First-principles data

SevenNet-0 (machine-learned potential) gives SrCo2Ga2 in I4/mmm, #139 an elastic stiffness constant C44 of 22.93 GPa, a polycrystalline Poisson's ratio ν (Hill average) of 0.357, a polycrystalline longitudinal sound velocity of 4.101 km s⁻¹, a transverse sound velocity v_t of the polycrystalline aggregate of 1.934 km s⁻¹ and a Θ_D (elastic) of 247.2 K.